Simulation summary

Compound & Symmetry & Case & Method & Remark & Result \\
\hline
Mg$_2$Y & I4$_1$/amd & (001) slab, film thickness 13.8 Å & r²SCAN & - & electron work function 3.0 eV \\
Sr$_4$BiTe$_2$Br & I4/mmm & (100) slab, film thickness 6.6 Å & HSE06 & - & ionization energy 4.2 eV \\
PdAuCuSn2 & P3m1 & - & AM05 & doubtful: it includes the strain energy of another functional's geometry & E$_{form}$ -0.2 eV atom⁻¹ \\
Ti$_2$Pd$_3$ & Cmcm & (100) slab, film thickness 14.1 Å & HSE06 & - & calculated electronic band gap 0.0 eV \\
ordered In$_{0.5}$Ga$_{0.5}$S$_{0.125}$Se$_{0.875}$ & P1 & neutral selenium self-interstitial, relative to the pure elements, supercell of 32 atoms & optB88-vdW & doubtful: it includes the strain energy of another functional's geometry & defect formation energy 0.6 eV \\
RuCoCu$_2$Al$_4$ & P4mm & tin dopant on an aluminum site (next to 6 Al, 4 Co and 4 Cu), 1-in-16 replacement & r²SCAN & - & a-axis length 2.991 Å; c 11.55 Å; mean dopant–neighbour distance over the 14 closest atoms 2.770 Å; change in average atomic volume 1.960 % \\
Au$_2$AgZn & - & (110)-cut slab, ~10 Å thick, outermost Ag replaced by Cd & PBEsol & - & electron work function 4.5 eV \\
La$_6$SbBi$_3$As$_2$ & C2 & - & PET-OMAD-S (machine-learned potential) & - & Voigt–Reuss–Hill shear modulus 15.76 GPa; VRH-averaged elastic modulus E 42.90 GPa; maximum zone-centre vibrational frequency of the computational cell 137.2 cm⁻¹; La$_6$SbBi$_5$–La$_6$SbAs$_5$ mixing energy (C2/m endmembers as reference) 2.606 meV per atom; VRH Poisson's ratio 0.361; polycrystalline longitudinal sound velocity 3.171 km/s \\
ordered TiW$_{0.5}$Mo$_{0.5}$S$_4$ & Pmm2 & neutral sulfur vacancy (next to 2 Mo and 1 Ti), relative to the pure elements, supercell of 24 atoms & PET-MAD-S 1.6 (machine-learned potential) & doubtful: it includes the strain energy of another functional's geometry & defect formation energy 2.6 eV \\
Ta3W2Mo & P2/m & (100) surface, 8.4 Å film & r²SCAN & - & electron work function 3.9 eV \\
TiRhAs & F$\bar{4}$3m & (110) slab, film thickness 8.2 Å & r²SCAN & - & electron affinity χ 4.0 eV \\
β-Zn2V2O7 & C2/m & - & mBJ & - & onset of the high-absorption region (α ≥ 10/μm) 2.911 eV; spectral reflectance at 589 nm 16.62 %; refractive index at a wavelength of 589 nm 2.377; optical constant k at λ = 589 nm 0.000; refractive index at a wavelength of 193 nm 1.873; optical constant k at λ = 193 nm 1.317 \\
Ta$_3$PbS$_6$ & P6$_3$/mcm & antimony dopant on a tantalum site (site 1 of 2), 1-in-12 replacement & rev-vdW-DF2 & - & density of states within about 0.4 eV of the Fermi energy 0.319 states/eV per atom \\
TaVWSi$_6$ & Fmm2 & (010) slab, film thickness 4.0 Å & r²SCAN & - & average nearest-neighbor distance 2.455 Å; distance between the top and bottom atomic planes of the slab 2.446 Å; min. internuclear distance 2.404 Å \\
K$_3$OBr & P4/mbm & (101) slab, film thickness 10.6 Å & HISS & - & ionization energy 2.6 eV \\
Ti2TaCo3 & P4/mmm & (101) surface, 8.2 Å film & r²SCAN & - & E$_{surf}$ 2.6 J/m^2 \\
AlB2-type YB$_2$ & - & fluorine dopant on a boron site, 1-in-36 replacement & r2SCAN+SOC & - & substitutional energy -1.3 eV \\
Y$_5$Au$_4$Al & P4/mmm & (110) slab, film thickness 5.0 Å & r²SCAN & doubtful & density of states within about 0.2 eV of the Fermi energy 1.045 states/eV per atom \\
Hf7TiC2N2 & Pmm2 & - & HSE12 & - & density of states within about 0.4 eV of the Fermi energy 0.325 states/eV per atom \\
Ru2O5 & C2/m & (001) surface, 9.7 Å film & r²SCAN & - & electron work function 6.5 eV \\
Ag$_3$Cu & P4/nmm & (100) slab, film thickness 7.1 Å & r²SCAN & - & electron work function 4.2 eV \\
Ca2MnAlO5 & Cm & Si substituting for Al, 1 in 4 & HISS & - & total magnetization of the cell 17 μ_B; largest atomic spin magnetic moment 3.781 μ_B \\
Ca2AuGa & Amm2 & - & PBEsol & - & density of states within about 0.2 eV of the Fermi energy 0.807 states/eV per atom; average Fermi velocity 4.160 10⁵ m/s; Voigt–Reuss–Hill shear modulus 16.72 GPa; VRH-averaged elastic modulus E 44.47 GPa; VRH Poisson's ratio 0.330; polycrystalline longitudinal sound velocity 3.381 km/s \\
BaZnGa & P6$_3$/mmc & (11$\bar{2}$0) slab, film thickness 4.4 Å & r²SCAN & - & density of states within about 0.2 eV of the Fermi energy 1.180 states/eV per atom \\
SrPdNiGa5 & Imm2 & (010) surface, 10.7 Å film & HSE06 & - & density of states within about 0.2 eV of the Fermi energy 0.371 states/eV per atom \\
Sb$_6$S$_4$Te$_5$ & C2/m & - & PET-MAD-S 1.6+D3(BJ) (machine-learned potential) & - & average volume per atom 29 Å³ per atom \\
Ir2BiO6 & P-31m & - & HSE06 & not the ground state; doubtful: it includes the strain energy of another functional's geometry & E$_{form}$ -0.7 eV atom⁻¹ \\
FePtPdNi5 & P4/mmm & Zn substituting for Fe, 1 in 4 & GAM & - & density of states within about 0.4 eV of the Fermi energy 1.126 states/eV per atom; spin polarisation in the vicinity of the Fermi level -64.47 %; total magnetization of the cell 23.81 μ_B; largest atomic spin magnetic moment 3.062 μ_B \\
Nb4AlGeC2 & P-6m2 & - & r²SCAN & - & a-axis length 3.174 Å; c 13.25 Å; volumetric mass density 7.112 g/cm^3; average nearest-neighbor distance 2.343 Å; min. internuclear distance 2.190 Å \\
Mg$_4$La$_2$IrRh & Amm2 & (010) slab, film thickness 10.4 Å & HSE06 & - & density of states within about 0.2 eV of the Fermi energy 0.487 states/eV per atom \\
MgY2GeO6 & R-3 & (11-20) surface, 10.8 Å film & r2SCAN+rVV10 & - & E$_{surf}$ 1.5 J/m^2 \\
ordered W$_{0.5}$Mo$_{0.5}$S$_{1.5}$Se$_{0.5}$ & Cm & - & EV93 & - & calculated min. direct gap 1.543 eV \\